Relaxed structures from a DFT study of BAs (F-43m); under a constant hydrostatic pressure of 8 GPa, in tension along [111]

They can include metastable forms, forms that only their symmetry keeps from distorting, and reference structures, such as a clean host or a free molecule. Many lattices were held, and may come from another functional.

The crystal (BAs), relaxed in r2SCAN with its tensile strain held at 1% and its other strains free, under a hydrostatic pressure of 8 GPa:
{"group": "R3m", "cell": {"a": 3.323, "c": 8.23}, "sites": [["As", "3a", 0, 0, 0.2497], ["B", "3a", 0, 0, 0.0003]]}

The crystal (BAs), relaxed in r2SCAN with its tensile strain held at 2.5% and its other strains free, under a hydrostatic pressure of 8 GPa:
{"group": "R3m", "cell": {"a": 3.317, "c": 8.352}, "sites": [["As", "3a", 0, 0, 0.7508], ["B", "3a", 0, 0, 0.9992]]}

The crystal (BAs), relaxed in r2SCAN with its tensile strain held at 5% and its other strains free, under a hydrostatic pressure of 8 GPa:
{"group": "R3m", "cell": {"a": 3.309, "c": 8.556}, "sites": [["As", "3a", 0, 0, 0.7513], ["B", "3a", 0, 0, 0.9987]]}

The crystal (BAs), relaxed in r2SCAN with its tensile strain held at 7.5% and its other strains free, under a hydrostatic pressure of 8 GPa:
{"group": "R3m", "cell": {"a": 3.303, "c": 8.759}, "sites": [["As", "3a", 0, 0, 0.7515], ["B", "3a", 0, 0, 0.9985]]}

The crystal (BAs), relaxed in r2SCAN with its tensile strain held at 10% and its other strains free, under a hydrostatic pressure of 8 GPa:
{"group": "R3m", "cell": {"a": 3.299, "c": 8.963}, "sites": [["As", "3a", 0, 0, 0.2487], ["B", "3a", 0, 0, 0.0013]]}

The crystal (BAs), relaxed in r2SCAN with its tensile strain held at 12.5% and its other strains free, under a hydrostatic pressure of 8 GPa:
{"group": "R3m", "cell": {"a": 3.296, "c": 9.167}, "sites": [["As", "3a", 0, 0, 0.7507], ["B", "3a", 0, 0, 0.9993]]}

The crystal (BAs), relaxed in r2SCAN with its tensile strain held at 15% and its other strains free, under a hydrostatic pressure of 8 GPa:
{"group": "R3m", "cell": {"a": 3.293, "c": 9.371}, "sites": [["As", "3a", 0, 0, 0.7498], ["B", "3a", 0, 0, 0.0002]]}

The crystal (BAs), relaxed in r2SCAN with its tensile strain held at 20% and its other strains free, under a hydrostatic pressure of 8 GPa:
{"group": "R3m", "cell": {"a": 3.29, "c": 9.778}, "sites": [["As", "3a", 0, 0, 0.7461], ["B", "3a", 0, 0, 0.0039]]}

The crystal (BAs), relaxed in r2SCAN with its tensile strain held at 18.75% and its other strains free, under a hydrostatic pressure of 8 GPa:
{"group": "R3m", "cell": {"a": 3.291, "c": 9.676}, "sites": [["As", "3a", 0, 0, 0.2528], ["B", "3a", 0, 0, 0.9972]]}

The crystal (BAs), relaxed in r2SCAN with its tensile strain held at 17.5% and its other strains free, under a hydrostatic pressure of 8 GPa:
{"group": "R3m", "cell": {"a": 3.291, "c": 9.574}, "sites": [["As", "3a", 0, 0, 0.2518], ["B", "3a", 0, 0, 0.9982]]}

The crystal (BAs), relaxed in PBEsol with its tensile strain held at 1% and its other strains free, under a hydrostatic pressure of 8 GPa:
{"group": "R3m", "cell": {"a": 3.309, "c": 8.197}, "sites": [["As", "3a", 0, 0, 0.2496], ["B", "3a", 0, 0, 0.0004]]}

The crystal (BAs), relaxed in PBEsol with its tensile strain held at 2.5% and its other strains free, under a hydrostatic pressure of 8 GPa:
{"group": "R3m", "cell": {"a": 3.303, "c": 8.319}, "sites": [["As", "3a", 0, 0, 0.2491], ["B", "3a", 0, 0, 0.0009]]}

The crystal (BAs), relaxed in PBEsol with its tensile strain held at 5% and its other strains free, under a hydrostatic pressure of 8 GPa:
{"group": "R3m", "cell": {"a": 3.295, "c": 8.522}, "sites": [["As", "3a", 0, 0, 0.7515], ["B", "3a", 0, 0, 0.9985]]}

The crystal (BAs), relaxed in PBEsol with its tensile strain held at 7.5% and its other strains free, under a hydrostatic pressure of 8 GPa:
{"group": "R3m", "cell": {"a": 3.287, "c": 8.725}, "sites": [["As", "3a", 0, 0, 0.7519], ["B", "3a", 0, 0, 0.9981]]}

The crystal (BAs), relaxed in PBEsol with its tensile strain held at 10% and its other strains free, under a hydrostatic pressure of 8 GPa:
{"group": "R3m", "cell": {"a": 3.283, "c": 8.928}, "sites": [["As", "3a", 0, 0, 0.7518], ["B", "3a", 0, 0, 0.9982]]}

The crystal (BAs), relaxed in PBEsol with its tensile strain held at 12.5% and its other strains free, under a hydrostatic pressure of 8 GPa:
{"group": "R3m", "cell": {"a": 3.278, "c": 9.131}, "sites": [["As", "3a", 0, 0, 0.2486], ["B", "3a", 0, 0, 0.0014]]}

The crystal (BAs), relaxed in PBEsol with its tensile strain held at 15% and its other strains free, under a hydrostatic pressure of 8 GPa:
{"group": "R3m", "cell": {"a": 3.275, "c": 9.334}, "sites": [["As", "3a", 0, 0, 0.7507], ["B", "3a", 0, 0, 0.9993]]}

The crystal (BAs), relaxed in PBEsol with its tensile strain held at 20% and its other strains free, under a hydrostatic pressure of 8 GPa:
{"group": "R3m", "cell": {"a": 3.27, "c": 9.739}, "sites": [["As", "3a", 0, 0, 0.7478], ["B", "3a", 0, 0, 0.0022]]}

The crystal (BAs), relaxed in PBEsol with its tensile strain held at 17.5% and its other strains free, under a hydrostatic pressure of 8 GPa:
{"group": "R3m", "cell": {"a": 3.273, "c": 9.536}, "sites": [["As", "3a", 0, 0, 0.2506], ["B", "3a", 0, 0, 0.9994]]}

The crystal (BAs), relaxed in PBEsol with its tensile strain held at 22.5% and its other strains free, under a hydrostatic pressure of 8 GPa:
{"group": "R3m", "cell": {"a": 3.276, "c": 9.942}, "sites": [["As", "3a", 0, 0, 0.7439], ["B", "3a", 0, 0, 0.0061]]}

The crystal (BAs), relaxed in RPBE with its tensile strain held at 1% and its other strains free, under a hydrostatic pressure of 8 GPa:
{"group": "R3m", "cell": {"a": 3.353, "c": 8.306}, "sites": [["As", "3a", 0, 0, 0.2496], ["B", "3a", 0, 0, 0.0004]]}

The crystal (BAs), relaxed in RPBE with its tensile strain held at 2.5% and its other strains free, under a hydrostatic pressure of 8 GPa:
{"group": "R3m", "cell": {"a": 3.348, "c": 8.43}, "sites": [["As", "3a", 0, 0, 0.7508], ["B", "3a", 0, 0, 0.9992]]}

The crystal (BAs), relaxed in RPBE with its tensile strain held at 5% and its other strains free, under a hydrostatic pressure of 8 GPa:
{"group": "R3m", "cell": {"a": 3.34, "c": 8.635}, "sites": [["As", "3a", 0, 0, 0.2487], ["B", "3a", 0, 0, 0.0013]]}

The crystal (BAs), relaxed in RPBE with its tensile strain held at 7.5% and its other strains free, under a hydrostatic pressure of 8 GPa:
{"group": "R3m", "cell": {"a": 3.334, "c": 8.841}, "sites": [["As", "3a", 0, 0, 0.2485], ["B", "3a", 0, 0, 0.0015]]}

The crystal (BAs), relaxed in RPBE with its tensile strain held at 10% and its other strains free, under a hydrostatic pressure of 8 GPa:
{"group": "R3m", "cell": {"a": 3.329, "c": 9.046}, "sites": [["As", "3a", 0, 0, 0.7513], ["B", "3a", 0, 0, 0.9987]]}

The crystal (BAs), relaxed in RPBE with its tensile strain held at 12.5% and its other strains free, under a hydrostatic pressure of 8 GPa:
{"group": "R3m", "cell": {"a": 3.326, "c": 9.252}, "sites": [["As", "3a", 0, 0, 0.7507], ["B", "3a", 0, 0, 0.9993]]}

The crystal (BAs), relaxed in RPBE with its tensile strain held at 15% and its other strains free, under a hydrostatic pressure of 8 GPa:
{"group": "R3m", "cell": {"a": 3.323, "c": 9.458}, "sites": [["As", "3a", 0, 0, 0.2502], ["B", "3a", 0, 0, 0.9998]]}

The crystal (BAs), relaxed in RPBE with its tensile strain held at 17.5% and its other strains free, under a hydrostatic pressure of 8 GPa:
{"group": "R3m", "cell": {"a": 3.322, "c": 9.663}, "sites": [["As", "3a", 0, 0, 0.7483], ["B", "3a", 0, 0, 0.0017]]}

The crystal (BAs), relaxed in RPBE with its tensile strain held at 20% and its other strains free, under a hydrostatic pressure of 8 GPa:
{"group": "R3m", "cell": {"a": 3.321, "c": 9.869}, "sites": [["As", "3a", 0, 0, 0.2543], ["B", "3a", 0, 0, 0.9957]]}

The crystal (BAs), relaxed in RPBE with its tensile strain held at 18.75% and its other strains free, under a hydrostatic pressure of 8 GPa:
{"group": "R3m", "cell": {"a": 3.321, "c": 9.766}, "sites": [["As", "3a", 0, 0, 0.7472], ["B", "3a", 0, 0, 0.0028]]}

The crystal (BAs), relaxed in RPBE with its tensile strain held at 16.61% and its other strains free, under a hydrostatic pressure of 8 GPa:
{"group": "R3m", "cell": {"a": 3.322, "c": 9.59}, "sites": [["As", "3a", 0, 0, 0.2512], ["B", "3a", 0, 0, 0.9988]]}
